DFT results

Compound	Case	Theory	Remark	Result
amorphous InGaO_x (In/Ga = 1/1)	O atom (bonded to 1 In and 2 Ga; 3.04 Å from the defect) at an O vacancy (charge 0; the missing O was bonded to 2 In and 2 Ga; nearest metals In at 2.0 Å, Ga at 2.0 Å, Ga at 2.4 Å, In at 2.9 Å and In at 3.4 Å)	LAK on r2SCAN geometries	such values missed their lab check; a learned potential made the glass	quadrupole coupling C_Q of ¹⁷O 4.69 MHz
adsorbed niobium cluster of 5 atoms on single-layer MoSe2	lowest form found, unreacted with the surface	GGA-PBEsol	the same calculation in r2SCAN+rVV10 missed its lab check; the program warned about an electronic state	binding energy per atom against isolated adatoms (positive if bound) 2.51 eV; energy to detach one atom as an isolated adatom 3.69 eV; energy per atom relative to the bulk metal 2.50 eV; binding energy per atom against free atoms (positive if bound) 5.20 eV
(101) surface of α-cristobalite SiO2 with a single-silanol density of 4.9 nm⁻²	Cl atom (in C3H9ClSbSiTe; bonded to Sb) of the adsorbed product of the step O-SbCl2* + Te(SiMe3)2 → O-SbCl(Te(SiMe3))* + SiMe3Cl (earlier: SbCl3 binds at O-H and loses Cl as HCl), coverage 0.61 per nm²	HSE06 ΔSCF on r2SCAN+rVV10 geometries	its lab check passed, but had no case like this; the product may have lower forms; less sure, as electrons probably drifted into a level that the hole pulls down	core-level Cl 2p3/2 binding energy (from the vacuum level of the adsorbate-free surface, calibrated to one measured line) 204.28 eV
amorphous InZnO_x (In/Zn = 1/5)	Zn atom (neighbours O at 1.92, 2.01 and 2.03 Å; H at 1.66 Å; nearest metal Zn at 2.94 Å; 1.66 Å from the defect) at interstitial H (charge -1; as H on metal; nearest metals Zn at 1.7 Å, Zn at 1.8 Å, Zn at 2.2 Å, Zn at 2.7 Å and Zn at 2.7 Å)	HSE06 ΔSCF on r2SCAN geometries	not checked against measurements; a learned potential made the glass; usually not the lowest form at this charge; without the cell's charged background, about 0.2 eV higher per unit of positive charge	core-level Zn 2p binding-energy shift (relative to its element's mean in the defect-free film) 0.01 eV